{"compound": "rock-salt InN", "method": "DFT-LDA", "energy of formation [eV/atom]": -0.01, "experiment": "InN (wurtzite, P63mc): formation enthalpy = -4.6 kcal/mol (298 K)"}
{"compound": "SiC", "space_group": "P-6m2", "method": "GGA-PBE", "remark": "doubtful: it includes the strain energy of another functional's geometry", "energy of formation [eV/atom]": 1.03, "experiment": "SiC (cubic, beta, F-43m): formation enthalpy = -65.3 kJ/mol (298.15 K)"}
{"compound": "zinc-blende NbN", "space_group": "F-43m", "method": "GGA-PBE", "energy of formation [eV/atom]": -0.72, "experiment": "NbN (ε, hexagonal, P63/mmc): formation enthalpy = -236.6 kJ/mol"}
{"compound": "B2Al5As5Sb2", "space_group": "R3m", "method": "PET-OMAD-S (machine-learned potential)", "energy of formation [eV/atom]": -0.16}
{"compound": "Sn2BiTaO6", "space_group": "Pmm2", "method": "rev-vdW-DF2", "energy of formation [eV/atom]": -1.83}
{"compound": "B2NSb", "space_group": "P3m1", "method": "DFT-LDA", "remark": "doubtful: it includes the strain energy of another functional's geometry", "energy of formation [eV/atom]": 0.67}
{"compound": "SrSc2B2O7", "space_group": "R32", "method": "MACE-MPA-0+D3(BJ) (machine-learned potential)", "energy of formation [eV/atom]": -3.14}
{"compound": "Hf2CoPt3Si4", "space_group": "C222", "method": "MACE-MPA-0 (machine-learned potential)", "energy of formation [eV/atom]": -0.78}
{"compound": "Mg2AsI", "space_group": "R3m", "method": "GGA-PBEsol", "energy of formation [eV/atom]": -0.64}
{"compound": "Cu2SnAg", "space_group": "P-6m2", "method": "GGA-PBE", "energy of formation [eV/atom]": 0.17}
{"compound": "ZrSiO4", "space_group": "Cmmm", "method": "r²SCAN", "energy of formation [eV/atom]": -3.12, "experiment": "ZrSiO4 (zircon, I41/amd): formation enthalpy = -2035.5 kJ/mol (298 K, drop solution calorimetry)"}
{"compound": "PdCoB2", "space_group": "Pmn2_1", "method": "MS2", "remark": "doubtful: it includes the strain energy of another functional's geometry", "energy of formation [eV/atom]": -0.12}
{"compound": "MgGeN2", "space_group": "P3m1", "method": "r²SCAN", "remark": "doubtful: it includes the strain energy of another functional's geometry", "energy of formation [eV/atom]": -0.49}
{"compound": "LaNi2Cd4", "space_group": "P4_2/mnm", "method": "GGA-PBE", "energy of formation [eV/atom]": -0.18}
{"compound": "SrMgBr4", "space_group": "P4/mmm", "method": "RPBE", "energy of formation [eV/atom]": -1.59}
{"compound": "tetragonal Sr2MgWO6", "method": "GGA-PBE", "energy of formation [eV/atom]": -2.79}